Simulation summary

Calculations on chromium selenide bromide (CrSeBr) (P4_2/mmc) with r2SCAN+rVV10 yield a ρ of 5.09 g/cc, a signed distance to the hull of all other phases (positive above) of 25 meV/atom and a cohesion energy of 3.57 eV/atom.
Calculations on ordered InTeBr0.5Cl0.5 (Pm) with optB86b-vdW yield a ρ of 4.82 g/cc.
Calculations on Re2TiSc (Fm-3m) with DFT (PBE) yield a ρ of 12.02 g/cc, a signed distance to the hull of all other phases (positive above) of 256 meV/atom, a cohesion energy of 6.33 eV/atom and a density of states at the Fermi level of 1.05 per eV per atom.
Measurements on Bi2PbS4 (galenobismutite, orthorhombic, Pnma) find a density of 7.18 g/cm³ (calculated from X-ray cell). Calculations on Bi2PbS4 (R-3m) with DFT (r2SCAN) yield a ρ of 6.56 g/cc, a signed distance to the hull of all other phases (positive above) of 20 meV/atom and a cohesion energy of 3.22 eV/atom.
Calculations on ScSr2HO3 (I4mm) with DFT (r2SCAN) yield a ρ of 4.26 g/cc, a signed distance to the hull of all other phases (positive above) of 10 meV/atom and a cohesion energy of 5.45 eV/atom.
Calculations on AlZnIrLi (F-43m) with DFT (PBEsol) yield a ρ of 9.08 g/cc and a density of states at the Fermi level of 0.32 per eV per atom.
Calculations on Cs2TeSe4 (C2/m) with r2SCAN+rVV10 yield a ρ of 4.79 g/cc and a cohesion energy of 2.90 eV/atom.
Calculations on La2GeCl2 (C2/m) with r2SCAN+rVV10 yield a ρ of 4.82 g/cc, a signed distance to the hull of all other phases (positive above) of 95 meV/atom, a cohesion energy of 4.95 eV/atom and a density of states at the Fermi level of 0.43 per eV per atom.
Calculations on Nb3Hg4S6 (P-62m) with DFT (r2SCAN) yield a ρ of 7.88 g/cc, a signed distance to the hull of all other phases (positive above) of -5 meV/atom, a cohesion energy of 3.86 eV/atom and a density of states at the Fermi level of 0.45 per eV per atom.
With DFT (r2SCAN), we obtain for ordered KIn0.5Al0.5F4 (P1) a ρ of 3.34 g/cc, a signed distance to the hull of all other phases (positive above) of 24 meV/atom and a cohesion energy of 4.50 eV/atom.
Calculations on Ac2BiPo (R-3m) with DFT (r2SCAN) yield a ρ of 8.88 g/cc, a signed distance to the hull of all other phases (positive above) of -7 meV/atom, a cohesion energy of 4.28 eV/atom and a density of states at the Fermi level of 0.44 per eV per atom.
Calculations on AgLaSb2 (P4/nmm) with r2SCAN+rVV10 yield a ρ of 7.70 g/cc, a signed distance to the hull of all other phases (positive above) of -63 meV/atom, a cohesion energy of 4.11 eV/atom and a density of states at the Fermi level of 0.17 per eV per atom.